DFT results

Task: estimate the MACE-MPA-0 (machine-learned potential) result for BaGa2GeO6 (R-3) (R-3 order with 33% unlike pairs).
Answer: energy relative to the R-3 ordering with 67% unlike pairs 66.66 meV atom⁻¹